Relaxed structures from a DFT study of O on N's site at the perfect basal screw dislocation in AlN (P63mc)

They can include metastable forms and reference structures, such as a clean host or a free molecule. Learned potentials proposed many of the starting structures, and made any amorphous part.

The defect in the perfect supercell (Al288N287O, net moment 1 μB), relaxed in r2SCAN:
576
Lattice="16.144 -14.9349 0 16.144 14.9349 0 0 0 12.4276" pbc="T T T"
N 17.901 -12.993 0.009
Al 14.348 -12.456 0.004
N 14.349 -10.557 0.003
N 19.729 -10.56 0.007
Al 12.554 -9.971 0.001
Al 17.936 -9.968 0.005
N 12.555 -8.071 0
N 17.937 -8.068 0.003
N 23.32 -8.069 0.001
Al 14.347 -7.477 0.001
Al 19.731 -7.481 0.003
N 14.348 -5.579 0
N 19.732 -5.581 0.002
N 25.115 -5.582 0.001
Al 12.554 -4.992 -0.001
Al 17.937 -4.993 0.001
Al 23.321 -4.995 0.001
N 12.555 -3.093 -0.001
N 17.938 -3.093 0
N 23.321 -3.095 0.001
N 28.708 -3.093 0
Al 14.348 -2.505 0
Al 19.732 -2.506 0.001
Al 25.116 -2.506 0
N 8.963 -0.606 0.002
N 14.348 -0.605 0
N 19.731 -0.607 0
N 25.115 -0.607 0
N 30.498 -0.601 0.003
Al 12.554 -0.016 -0.001
Al 17.937 -0.018 0
Al 23.32 -0.019 0
Al 28.701 -0.015 0.001
Al 1.717 0.068 0.028
N 7.172 1.889 0.008
N 12.555 1.884 0
N 17.937 1.881 -0.001
N 23.32 1.88 -0.001
N 28.7 1.885 0.002
Al 3.581 2.469 0.015
Al 8.967 2.476 0.001
Al 14.349 2.472 -0.001
Al 25.115 2.468 0
N 8.969 4.375 0.001
N 14.35 4.372 -0.001
N 25.116 4.367 0
Al 7.176 4.967 0
Al 12.557 4.963 0
Al 23.322 4.95 0.001
N 23.325 6.845 0.002
N 12.558 6.863 0
Al 8.97 7.453 0.001
Al 12.561 9.941 -0.001
O 3.504 -0.226 0.144
N 6.279 -5.591 1.546
N 4.474 -3.098 1.526
Al 6.263 -2.497 1.532
N 20.63 6.853 1.55
Al 22.424 7.444 1.549
N 17.046 9.348 1.548
Al 15.254 9.942 1.55
Al 20.63 9.929 1.542
Al 17.058 12.43 1.544
N 15.241 -13.046 1.561
Al 17.025 -12.429 1.571
N 11.66 -10.562 1.555
N 17.034 -10.539 1.566
Al 15.24 -9.96 1.558
Al 20.628 -9.969 1.559
N 9.866 -8.074 1.553
N 15.243 -8.064 1.555
N 20.628 -8.068 1.557
Al 11.658 -7.482 1.554
Al 17.039 -7.478 1.556
Al 22.423 -7.482 1.556
N 11.659 -5.582 1.553
N 17.04 -5.579 1.555
N 22.423 -5.582 1.555
Al 9.865 -4.994 1.551
Al 15.246 -4.992 1.554
Al 20.629 -4.993 1.555
Al 26.013 -4.994 1.554
N 9.864 -3.094 1.55
N 15.246 -3.092 1.553
N 20.63 -3.094 1.554
N 26.014 -3.094 1.554
Al 11.657 -2.504 1.552
Al 17.04 -2.505 1.554
Al 22.424 -2.506 1.554
Al 27.808 -2.506 1.553
N 0.893 -0.598 1.562
N 6.256 -0.588 1.552
N 11.657 -0.604 1.553
N 17.04 -0.606 1.553
N 22.423 -0.607 1.553
N 27.806 -0.606 1.555
Al 9.864 -0.014 1.553
Al 15.246 -0.017 1.553
Al 20.629 -0.019 1.553
Al 26.011 -0.018 1.554
Al 31.381 -0.012 1.563
Al 4.5 0.067 1.634
N 4.497 1.942 1.591
N 9.864 1.886 1.555
N 15.246 1.883 1.553
N 20.628 1.88 1.552
N 26.011 1.881 1.554
Al 6.291 2.499 1.564
Al 11.659 2.474 1.554
Al 17.04 2.47 1.553
Al 22.423 2.467 1.553
Al 27.803 2.473 1.555
N 6.284 4.391 1.559
N 11.659 4.374 1.554
N 17.04 4.37 1.552
N 22.423 4.365 1.553
Al 9.866 4.964 1.555
Al 15.247 4.961 1.552
Al 20.63 4.955 1.552
Al 26.01 4.961 1.553
N 9.867 6.864 1.554
N 15.248 6.861 1.551
Al 17.043 7.447 1.55
Al 11.662 7.452 1.553
N 11.663 9.352 1.552
N 15.259 11.844 1.55
N 17.936 -13.038 3.113
Al 14.345 -12.457 3.113
N 14.348 -10.557 3.111
N 19.726 -10.539 3.12
Al 12.554 -9.97 3.109
Al 17.933 -9.955 3.117
N 12.555 -8.07 3.107
N 17.936 -8.06 3.112
N 23.321 -8.066 3.111
Al 8.967 -7.483 3.105
Al 14.348 -7.478 3.109
Al 19.732 -7.479 3.111
N 8.966 -5.582 3.103
N 14.349 -5.579 3.108
N 19.732 -5.58 3.109
N 25.116 -5.582 3.107
Al 7.171 -4.991 3.098
Al 12.554 -4.992 3.106
Al 17.938 -4.993 3.108
Al 23.321 -4.994 3.108
N 7.165 -3.087 3.091
N 12.554 -3.092 3.105
N 17.938 -3.093 3.107
N 23.321 -3.095 3.107
N 28.705 -3.094 3.106
Al 3.587 -2.505 3.086
Al 8.963 -2.505 3.101
Al 14.348 -2.504 3.106
Al 19.732 -2.506 3.107
Al 25.116 -2.507 3.107
N 3.583 -0.598 3.115
N 8.964 -0.604 3.105
N 14.348 -0.604 3.106
N 19.731 -0.607 3.107
N 25.115 -0.607 3.107
N 30.493 -0.605 3.113
Al 1.789 -0.003 3.117
Al 7.176 -0.01 3.11
Al 12.554 -0.015 3.106
Al 17.937 -0.018 3.106
Al 23.32 -0.019 3.107
Al 28.699 -0.016 3.11
N 7.178 1.889 3.114
N 12.555 1.885 3.107
N 17.937 1.881 3.106
N 23.32 1.88 3.107
N 28.698 1.884 3.11
Al 3.582 2.505 3.132
Al 8.971 2.477 3.111
Al 14.349 2.473 3.106
Al 19.731 2.469 3.106
Al 25.113 2.471 3.107
N 8.97 4.376 3.109
N 14.35 4.373 3.106
N 19.731 4.368 3.104
N 25.113 4.37 3.106
Al 7.178 4.971 3.113
Al 12.557 4.963 3.107
Al 17.938 4.958 3.105
Al 23.319 4.959 3.105
N 12.558 6.863 3.107
N 17.939 6.858 3.103
N 23.32 6.858 3.104
Al 19.732 7.447 3.102
Al 8.971 7.454 3.109
Al 14.352 7.452 3.105
N 19.732 9.347 3.097
N 14.354 9.353 3.103
Al 12.56 9.941 3.106
Al 17.94 9.94 3.102
N 17.94 11.844 3.103
Al 14.356 12.429 3.105
N 4.481 -3.091 4.644
Al 20.628 9.941 4.65
N 15.246 -13.048 4.664
Al 17.038 -12.455 4.67
N 11.659 -10.562 4.662
N 17.038 -10.556 4.667
Al 15.245 -9.967 4.664
Al 20.629 -9.961 4.671
N 9.865 -8.073 4.658
N 15.246 -8.068 4.662
N 20.63 -8.064 4.667
Al 11.658 -7.482 4.66
Al 17.039 -7.476 4.665
Al 22.424 -7.478 4.665
N 6.278 -5.583 4.653
N 11.657 -5.582 4.659
N 17.04 -5.578 4.663
N 22.424 -5.58 4.662
Al 9.863 -4.993 4.657
Al 15.246 -4.991 4.661
Al 20.629 -4.993 4.663
Al 26.012 -4.994 4.661
N 9.861 -3.093 4.655
N 15.246 -3.092 4.66
N 20.629 -3.094 4.661
N 26.013 -3.095 4.661
Al 6.275 -2.504 4.652
Al 11.656 -2.504 4.658
Al 17.04 -2.505 4.66
Al 22.424 -2.507 4.661
Al 27.807 -2.506 4.66
N 0.897 -0.602 4.665
N 6.275 -0.601 4.66
N 11.657 -0.604 4.659
N 17.04 -0.606 4.66
N 22.423 -0.608 4.66
N 27.804 -0.606 4.662
Al 4.482 -0.012 4.676
Al 9.863 -0.016 4.66
Al 15.246 -0.016 4.66
Al 20.629 -0.019 4.66
Al 26.01 -0.018 4.661
Al 31.39 -0.014 4.665
N 4.481 1.889 4.672
N 9.865 1.885 4.663
N 15.246 1.883 4.66
N 20.629 1.88 4.658
N 26.01 1.882 4.661
Al 6.277 2.478 4.667
Al 11.659 2.474 4.661
Al 17.04 2.471 4.659
Al 22.422 2.469 4.659
Al 27.802 2.474 4.662
N 6.277 4.378 4.664
N 11.66 4.374 4.66
N 17.04 4.37 4.658
N 22.422 4.368 4.658
Al 9.867 4.964 4.663
Al 15.247 4.961 4.659
Al 20.629 4.958 4.657
Al 26.009 4.962 4.66
N 9.867 6.864 4.662
N 15.248 6.862 4.658
N 20.63 6.858 4.654
Al 17.043 7.45 4.657
Al 11.661 7.452 4.66
Al 22.422 7.45 4.655
N 11.662 9.352 4.659
N 17.043 9.351 4.654
Al 15.25 9.94 4.658
N 15.25 11.841 4.659
Al 17.043 12.431 4.658
N 17.936 -13.048 6.22
Al 14.349 -12.459 6.218
N 14.349 -10.56 6.217
N 19.73 -10.558 6.222
Al 12.555 -9.971 6.215
Al 17.937 -9.967 6.22
N 12.556 -8.072 6.213
N 17.937 -8.068 6.217
N 23.32 -8.071 6.217
Al 8.968 -7.484 6.211
Al 14.348 -7.48 6.215
Al 19.731 -7.479 6.219
N 8.968 -5.584 6.21
N 14.349 -5.581 6.214
N 19.732 -5.58 6.217
N 25.115 -5.583 6.215
Al 7.173 -4.996 6.209
Al 12.555 -4.992 6.212
Al 17.938 -4.991 6.216
Al 23.321 -4.994 6.216
N 7.173 -3.095 6.205
N 12.555 -3.093 6.211
N 17.938 -3.092 6.214
N 23.322 -3.095 6.215
N 28.703 -3.095 6.214
Al 3.588 -2.507 6.205
Al 8.966 -2.506 6.211
Al 14.348 -2.504 6.213
Al 19.732 -2.506 6.214
Al 25.116 -2.507 6.215
N 3.585 -0.605 6.219
N 8.966 -0.605 6.213
N 14.348 -0.605 6.213
N 19.731 -0.607 6.213
N 25.115 -0.608 6.215
N 30.495 -0.605 6.217
Al 1.793 -0.015 6.221
Al 7.173 -0.016 6.217
Al 12.554 -0.016 6.213
Al 17.937 -0.018 6.213
Al 23.32 -0.02 6.213
Al 28.701 -0.016 6.216
N 7.173 1.885 6.219
N 12.555 1.884 6.214
N 17.937 1.88 6.212
N 23.32 1.879 6.212
N 28.7 1.884 6.215
Al 3.586 2.477 6.227
Al 8.967 2.474 6.216
Al 14.349 2.472 6.213
Al 19.731 2.468 6.211
Al 25.113 2.471 6.213
N 8.968 4.374 6.216
N 14.349 4.372 6.212
N 19.73 4.366 6.208
N 25.113 4.37 6.212
Al 7.175 4.964 6.219
Al 12.556 4.962 6.214
Al 17.938 4.958 6.211
Al 23.319 4.959 6.21
N 12.557 6.862 6.214
N 17.939 6.858 6.21
N 23.32 6.859 6.208
Al 19.733 7.447 6.207
Al 8.97 7.452 6.216
Al 14.351 7.451 6.212
N 19.733 9.348 6.202
N 14.352 9.351 6.211
Al 12.559 9.94 6.213
Al 17.94 9.938 6.209
N 17.938 11.84 6.21
Al 14.353 12.429 6.214
N 15.247 -13.049 7.77
Al 17.04 -12.457 7.773
N 11.66 -10.563 7.767
N 17.04 -10.558 7.771
Al 15.246 -9.969 7.77
Al 20.628 -9.973 7.776
N 9.867 -8.075 7.763
N 15.246 -8.069 7.769
N 20.628 -8.072 7.772
Al 11.659 -7.482 7.766
Al 17.04 -7.479 7.77
Al 22.423 -7.484 7.771
N 6.279 -5.59 7.762
N 11.66 -5.583 7.765
N 17.04 -5.58 7.769
N 22.423 -5.583 7.769
Al 9.866 -4.994 7.764
Al 15.246 -4.992 7.767
Al 20.63 -4.993 7.77
Al 26.012 -4.995 7.769
N 4.482 -3.099 7.75
N 9.867 -3.094 7.762
N 15.246 -3.093 7.766
N 20.63 -3.094 7.768
N 26.014 -3.095 7.768
Al 6.277 -2.512 7.764
Al 11.659 -2.504 7.765
Al 17.04 -2.505 7.768
Al 22.424 -2.506 7.768
Al 27.808 -2.506 7.769
N 0.897 -0.606 7.775
N 6.276 -0.608 7.769
N 11.658 -0.604 7.766
N 17.039 -0.606 7.767
N 22.423 -0.607 7.767
N 27.806 -0.607 7.769
Al 4.484 -0.016 7.775
Al 9.864 -0.016 7.767
Al 15.245 -0.017 7.767
Al 20.629 -0.019 7.767
Al 26.012 -0.018 7.768
Al 31.392 -0.015 7.77
N 4.483 1.884 7.777
N 9.863 1.885 7.769
N 15.245 1.882 7.766
N 20.628 1.88 7.765
N 26.011 1.881 7.766
Al 6.276 2.474 7.773
Al 11.658 2.473 7.768
Al 17.039 2.469 7.765
Al 22.423 2.466 7.765
Al 27.803 2.473 7.768
N 6.277 4.374 7.771
N 11.659 4.373 7.768
N 17.039 4.367 7.763
N 22.424 4.363 7.762
Al 20.63 4.95 7.76
Al 9.865 4.962 7.77
Al 15.246 4.96 7.766
Al 26.01 4.96 7.766
N 20.632 6.845 7.754
N 9.867 6.862 7.769
N 15.246 6.86 7.765
Al 17.041 7.447 7.763
Al 22.423 7.444 7.762
Al 11.661 7.451 7.768
N 17.04 9.347 7.761
N 11.662 9.352 7.768
Al 15.25 9.94 7.765
Al 20.627 9.934 7.759
N 15.25 11.84 7.766
Al 17.046 12.427 7.767
N 17.933 -13.046 9.329
Al 14.346 -12.458 9.321
N 14.348 -10.559 9.322
N 19.731 -10.566 9.33
Al 12.554 -9.971 9.321
Al 17.939 -9.967 9.323
N 12.555 -8.072 9.32
N 17.939 -8.068 9.322
N 23.319 -8.074 9.324
Al 8.97 -7.487 9.317
Al 14.348 -7.479 9.321
Al 19.732 -7.48 9.325
N 8.973 -5.588 9.316
N 14.349 -5.58 9.32
N 19.732 -5.581 9.323
N 25.114 -5.584 9.322
Al 7.178 -5.001 9.317
Al 12.555 -4.993 9.319
Al 17.937 -4.993 9.322
Al 23.321 -4.994 9.322
N 7.185 -3.099 9.312
N 12.555 -3.093 9.319
N 17.938 -3.093 9.321
N 23.321 -3.095 9.322
N 28.707 -3.094 9.322
Al 3.596 -2.521 9.321
Al 8.97 -2.506 9.316
Al 14.348 -2.505 9.32
Al 19.732 -2.506 9.321
Al 25.116 -2.507 9.321
N 3.583 -0.609 9.325
N 8.967 -0.605 9.32
N 14.348 -0.605 9.32
N 19.731 -0.607 9.32
N 25.115 -0.607 9.321
N 30.498 -0.605 9.324
Al 1.796 -0.011 9.324
Al 7.171 -0.017 9.323
Al 12.554 -0.016 9.321
Al 17.937 -0.018 9.32
Al 23.321 -0.019 9.321
Al 28.702 -0.017 9.322
N 7.171 1.884 9.326
N 12.554 1.884 9.321
N 17.937 1.881 9.319
N 23.321 1.88 9.319
N 28.699 1.883 9.321
Al 3.589 2.464 9.338
Al 8.965 2.473 9.324
Al 14.349 2.472 9.32
Al 19.731 2.468 9.319
Al 25.115 2.468 9.32
N 8.967 4.373 9.323
N 14.35 4.371 9.319
N 19.731 4.367 9.316
N 25.116 4.366 9.319
Al 23.322 4.95 9.315
Al 7.173 4.96 9.326
Al 12.557 4.962 9.321
Al 17.934 4.95 9.317
N 17.931 6.846 9.316
N 23.325 6.845 9.309
N 12.558 6.863 9.321
Al 19.726 7.419 9.303
Al 8.969 7.451 9.322
Al 14.352 7.451 9.32
N 19.72 9.304 9.289
N 14.355 9.353 9.321
Al 12.561 9.941 9.321
Al 17.942 9.929 9.314
N 17.942 11.833 9.317
Al 14.359 12.429 9.322
N 4.542 -3.248 10.773
Al 20.651 9.838 10.833
N 15.241 -13.045 10.876
Al 17.027 -12.435 10.87
N 11.66 -10.563 10.875
N 17.035 -10.543 10.873
Al 15.242 -9.963 10.876
Al 20.626 -9.972 10.882
N 9.866 -8.076 10.872
N 15.244 -8.065 10.875
N 20.628 -8.071 10.878
Al 11.658 -7.483 10.873
Al 17.04 -7.481 10.876
Al 22.422 -7.482 10.876
N 6.308 -5.631 10.868
N 11.66 -5.583 10.873
N 17.04 -5.581 10.875
N 22.423 -5.582 10.875
Al 9.865 -4.996 10.871
Al 15.246 -4.992 10.874
Al 20.629 -4.993 10.876
Al 26.013 -4.995 10.875
N 9.866 -3.095 10.872
N 15.246 -3.093 10.874
N 20.629 -3.094 10.875
N 26.014 -3.095 10.875
Al 6.271 -2.521 10.866
Al 11.658 -2.505 10.873
Al 17.04 -2.505 10.874
Al 22.424 -2.506 10.875
Al 27.808 -2.506 10.875
N 0.91 -0.588 10.893
N 6.277 -0.609 10.879
N 11.656 -0.605 10.874
N 17.04 -0.606 10.874
N 22.423 -0.607 10.874
N 27.806 -0.606 10.876
Al 4.46 -0.079 10.917
Al 9.861 -0.016 10.874
Al 15.245 -0.017 10.874
Al 20.629 -0.019 10.874
Al 26.012 -0.019 10.875
Al 31.389 -0.01 10.875
N 4.475 1.854 10.893
N 9.863 1.884 10.877
N 15.245 1.882 10.874
N 20.629 1.88 10.873
N 26.011 1.88 10.874
Al 6.266 2.463 10.881
Al 11.658 2.473 10.875
Al 17.039 2.468 10.873
Al 22.423 2.467 10.873
Al 27.804 2.473 10.875
N 6.274 4.368 10.879
N 11.659 4.373 10.874
N 17.039 4.366 10.873
N 22.424 4.367 10.872
Al 9.866 4.963 10.875
Al 15.247 4.96 10.873
Al 20.629 4.952 10.87
Al 26.01 4.959 10.873
N 9.867 6.863 10.875
N 15.247 6.859 10.873
N 20.631 6.852 10.866
Al 17.042 7.444 10.869
Al 22.438 7.419 10.869
Al 11.661 7.452 10.874
N 17.045 9.344 10.869
N 11.663 9.352 10.874
Al 15.256 9.944 10.872
N 15.265 11.848 10.875
Al 17.067 12.438 10.877
Al 3.656 -2.615 12.307
Al 8.97 -7.488 12.426
N 8.972 -5.588 12.426
Al 7.177 -5.005 12.42
N 7.174 -3.102 12.421
Al 8.965 -2.508 12.424
Al 7.172 -0.011 12.426
Al 19.731 2.468 12.426
N 19.732 4.368 12.425
Al 17.937 4.955 12.425
N 17.937 6.854 12.424
Al 19.732 7.434 12.424
Al 14.353 7.452 12.425
N 19.738 9.332 12.414
N 14.355 9.353 12.425
Al 17.945 9.929 12.42
N 17.965 11.837 12.423
Al 14.359 12.432 12.426
